Simulation summary

When rutile TiO2 with 4 Ti replaced by V, plus 1 Ti vacancy, per 16 formula units (lowest arrangement found, stress-free, space group C2, the ideal rutile cell's axes a ≤ b) is calculated with DFT-PBEsol (remark: the same calculation in r2SCAN+rVV10 missed its lab check; functionals disagree on how polar it is; the cell is polar, so this may be a frozen ferroelectric's response; undoped rutile TiO2 comes out much too soft), the soft-mode frequency along a is 40 cm-1, the soft-mode frequency along b is 40 cm-1, the soft-mode frequency along c is 88 cm-1, the soft-mode share of the ionic permittivity along a is 0.51, the soft-mode share of the ionic permittivity along b is 0.51 and the soft-mode share of the ionic permittivity along c is 0.26.